{"compound": "Cu4NiPt3", "space_group": "Immm", "method": "DFT (r2SCAN)", "mean atoms-in-molecules (AIM) basin volume for Ni [Å3]": 10.2, "mean atoms-in-molecules (AIM) basin volume for Pt [Å3]": 17.1, "mean atoms-in-molecules (AIM) basin volume for Cu [Å3]": 10.6}
{"compound": "C8H6O5Zn", "space_group": "Pca21", "method": "r2SCAN+rVV10", "mean atoms-in-molecules (AIM) basin volume for Zn [Å3]": 10.4, "mean atoms-in-molecules (AIM) basin volume for H [Å3]": 4.7, "mean atoms-in-molecules (AIM) basin volume for C [Å3]": 9.8, "mean atoms-in-molecules (AIM) basin volume for O [Å3]": 16.7}